| compound | case | method | remark | result |
|---|---|---|---|---|
| bare W(110) surface | reaction AlEt3 → AlEt2* + Et* (AlEt3 = triethylaluminium) at a full inhibitor layer of aniline (bound by aniline → C6H6N* + ½ H2; 2.7 per nm²), less one molecule per cell,, 1.48 nm² cell | optB88-vdW//r2SCAN+rVV10 | not checked against measurements | ΔE‡ relative to the separated reactants -1.40 eV; activation barrier from the adsorbed state 0.33 eV; transition-state energy difference between the inhibited and uninhibited surfaces (inhibited − uninhibited, each at its best site) 0.75 eV; ΔE$_{r}$ for forming the adsorbed products from the non-interacting reactants -1.86 eV |
| amorphous SiO$_{2}$ after drying, with exposed, strained Si and a free OH coverage of 1.4 per nm² | reaction O-[C3H9Si]* + HfCl4 → O-HfCl3* + [C3H9Si]Cl at a full inhibitor layer of (dimethylamino)trimethylsilane (bound by SiMe3(NMe2) → SiC3H9* + C2H6N*; 0.7 per nm²), 1.45 nm² cell | optB88-vdW//r2SCAN+rVV10 | not checked against measurements; one patch of a glass that a learned potential made; the slab has a lower form | ΔE‡ relative to the separated reactants 1.14 eV; activation barrier from the adsorbed state 2.18 eV; ΔE$_{r}$ for forming the adsorbed products from the non-interacting reactants 0.32 eV; ΔE$_{r}$ for non-interacting reactants going to non-interacting products 0.08 eV |
| amorphous HfO$_{2}$ film surface with an areal OH density of 6.7/nm² | reaction O-H* + LaCp3 → O-La(C5H5)2* + CpH (LaCp3 = tris(cyclopentadienyl)lanthanum) at a full inhibitor layer of butanethiol (bound by BuSH + OH* → C4H9S* + H2O; 3.3 per nm²), less one molecule per cell,, 1.19 nm² cell | rev-vdW-DF2//r2SCAN+rVV10 | not checked against measurements; one patch of a glass that a learned potential made | ΔE‡ relative to the separated reactants -0.59 eV; activation barrier from the adsorbed state 0.71 eV; transition-state energy difference between the inhibited and uninhibited surfaces (inhibited − uninhibited, each at its best site) 0.29 eV; ΔE$_{r}$ for forming the adsorbed products from the non-interacting reactants -0.90 eV; ΔE$_{r}$ for non-interacting reactants going to non-interacting products -0.23 eV |
| clean TiN (100) facet | reaction RuCpEt(CO)2 → Ru(C5H5)(CO)2* + Et* (RuCpEt(CO)2 = dicarbonyl(cyclopentadienyl)(ethyl)ruthenium) at a full inhibitor layer of aniline (bound by aniline → C6H6N* + ½ H2; 4.5 per nm²), less one molecule per cell,, 1.78 nm² cell | r2SCAN+rVV10 | not checked against measurements | ΔE‡ relative to the separated reactants 0.53 eV; activation barrier from the adsorbed state 1.41 eV; transition-state energy difference between the inhibited and uninhibited surfaces (inhibited − uninhibited, each at its best site) 0.86 eV; ΔE$_{r}$ for forming the adsorbed products from the non-interacting reactants 0.02 eV |
| Ru(0001), with a quarter layer of O in hcp hollows (2×2) | reaction Hf(NMe2)4 → C8H23HfN4* + H* (by C-H scission, on the surface's metal atoms; Hf(NMe2)4 = tetrakis(dimethylamido)hafnium) at a full inhibitor layer of (dimethylamino)trimethylsilane (bound by SiMe3(NMe2) → SiC3H9* + C2H6N*; 1.1 per nm²), 1.76 nm² cell | rev-vdW-DF2//r2SCAN+rVV10 | not checked against measurements; the inhibitors move aside, over an unknown barrier | ΔE‡ relative to the separated reactants 0.18 eV; activation barrier from the adsorbed state 1.03 eV; transition-state energy difference between the inhibited and uninhibited surfaces (inhibited − uninhibited, each at its best site) 2.10 eV; ΔE$_{r}$ for forming the adsorbed products from the non-interacting reactants -0.95 eV |
| bare Cu(111) | reaction [C4H11O3Si]H* + HfCp(NMe2)3 → [C4H11O3Si]Hf(C5H5)(NMe2)2* + HNMe2 (HfCp(NMe2)3 = (cyclopentadienyl)tris(dimethylamido)hafnium) at a full inhibitor layer of butyltrihydroxysilane (bound by Si(nBu)(OH)3 → SiC4H11O3* + ½ H2; 5.4 per nm²), less one molecule per cell,, 1.48 nm² cell | optB88-vdW//r2SCAN+rVV10 | not checked against measurements; from a constrained structure, not a true saddle; the reference layer relaxed to a lower form | ΔE‡ relative to the separated reactants 1.94 eV; activation barrier from the adsorbed state 2.71 eV |